compound & space group & system & method & remark & result \\
\hline
the aqueous cleavage of the Ga-As bond of Ga(OH)2(H2O)-AsH2 (a cluster model of GaAs) by HF & - & 2 further explicit waters, etchant at 1 mol/L, a path on which the metal first binds the new group & PBE0-D3(BJ)/SMD//B3LYP-D4 & this method missed its lab check; in ωB97M-V/SMD it lies below a neighboring minimum, so is no barrier from that side; includes the metal's uptake of water; the metal may hold too few waters & Gibbs energy of the third transition state relative to the separated reactants (Ga-As breaks, 25 °C) 3.1 kJ/mol \\
a-In–Ga–Zn–O with cation ratio In:Ga:Zn = 4:1:1 & - & O atom (bonded to 2 In, 1 Ga and 1 Zn; 2.96 Å from the defect) at an O vacancy with one H 2.9 Å away (charge -1; as H on metal; the missing O was bonded to 3 In and 1 Zn; the metals nearest to the vacant site are In at 1.9 Å, In at 2.1 Å, Zn at 2.2 Å, In at 2.2 Å and In at 3.6 Å) & LAK on r2SCAN geometries & such values missed their lab check; a learned potential made the glass; it may ionize in a larger cell; metals trap two of the electrons, and in HSE06 such forms are almost never as stable as charge +1 & quadrupole coupling C_Q of ¹⁷O -2.28 MHz \\
4H-SiC & P63mc & interstitial C next to interstitial H, net spin 0 μB at charge +1 and 1 μB at charge 0 & r2SCAN & such energies were too low in their lab check & vertical emission energy if radiative (electron capture at charge +1) 1.21 eV; vertical photoionization energy (electron release from charge 0) 2.06 eV; vertical emission energy if radiative (hole capture at charge 0) 0.55 eV; vertical photoionization energy (hole release from charge +1) 1.39 eV \\
ferroelectric orthorhombic hafnium oxide & - & tantalum substitutional on hafnium complexed with an aluminum substitutional on hafnium, charge +1, spin 1/2, about C1 symmetry, nucleus: Hf with 7 O at 2.02 to 2.46 Å, 2.46 Å from the atom with the most spin & PBEsol on HSE06 geometries & the electron may be partly the host's own; the isotropic part lacks core polarization & isotropic ¹⁷⁷Hf hyperfine coupling a -8.23 MHz; axial ¹⁷⁷Hf hyperfine coupling b (A∥ = a + 2b) 0.45 MHz \\
Si(100)-(2×1):H with one H bonded to each Si of every dimer & - & band of the antisymmetric Ir-O stretch of O bonded to C and Ir (mixed with the C-C stretch of CH3 bonded to C; one mode per cell) at the reacting site after the step Si-H* + Ir(acac)3 → Si-Ir(acac)2* + Hacac, 1.2 nm² cell & rev-vdW-DF2 & the product may have lower forms & mean length of the stretching bonds 2.012 Å \\
amorphous In-Ga oxide (In:Ga = 3:1) & - & H atom (neighbours In at 1.86 Å (which has 4 O), In at 2.14 Å (5 O); nearest O at 2.56 and 2.70 Å) at an O vacancy with one H 2.6 Å away (charge 0; as H on metal; the missing O was bonded to 2 In and 1 Ga; the metals nearest to the vacant site are Ga at 1.9 Å, In at 2.3 Å, In at 2.3 Å, Ga at 3.0 Å and In at 3.4 Å) & HSE06 on r2SCAN geometries & not checked against measurements; a learned potential made the glass; this form is never the stable one in HSE06 & isotropic ¹H hyperfine coupling 78.8 MHz; principal ¹H hyperfine value (smallest in size) 76.7 MHz; principal ¹H hyperfine value (middle in size) 77.2 MHz; principal ¹H hyperfine value (largest in size) 82.6 MHz \\
Al diffusion along the coincidence interface of Cu(111) with two sheets of 2H-MoS2 & - & matched at 19:12 surface cells, rotated by 6.6°, MoS2 strained by -0.2% and -0.2% & r2SCAN+rVV10 & the same calculation in r2SCAN missed its lab check; an idealized interface & energy of the substitutional Al above the most stable state of Al there 0.00 eV; energy of the pair of substitutional Al and a vacancy on Cu sites above the most stable state of Al there 0.37 eV \\
gas-phase insertion MoCp2Cl2 + SiCl2 → Mo(SiCl3)Cp2Cl & - & - & ωB97X-D3(BJ) & - & Mo-Cl distance (reacting bond in the first reactant) 2.44 Å; Mo-Cl Mayer bond order (reacting bond in the first reactant) 0.91; Hirshfeld charge on the Mo in the first reactant 0.50 e \\